compound  case  functional  remark  average H–Al bond length over 3 bonds to the defect H [Å]
AlN  H–vacancy complex (H_i–V_N), charge +2, C3v symmetry  HSE06 at r²SCAN's lattice  the H fills the vacancy  2.023